r2SCAN+rVV10 gives a top Sc atom (originally bonded to 5 O) carrying 2 OCH3 (the surface has 2 H on its O atoms) on bare bixbyite Sc2O3(111) (1.67 nm² cell) (remark: a state may be metastable) a net Bader charge on the Sc atom of 2.06 e, a total net charge on the ligands (Bader) of -1.54 e, a distance the Sc atom is displaced outwards of -0.07 Å, a shortest bond length between the Sc atom and the surface of 1.97 Å and a number of remaining Sc–surface bonds of 3.